{"compound": "m-zirconium(IV) oxide", "system": "complex formed by a Ga atom occupying a Zr lattice site and a Ti atom occupying a Zr lattice site (GaZr–TiZr), charge 0, spin 1/2, about C1 symmetry, nucleus: O with 1 Ti at 1.96 Å and 1 Zr at 2.15 Å, with the most spin", "method": "HSE06", "remark": "a lower, rearranged state exists", "principal component of A(¹⁷O) with the smallest absolute value [MHz]": 74.1, "oxygen-17 hyperfine interaction tensor eigenvalue with the middle absolute value [MHz]": 74.7, "principal component of A(¹⁷O) with the largest absolute value [MHz]": -296, "core correction A_1c to the ¹⁷O Fermi-contact hyperfine coupling [MHz]": 108}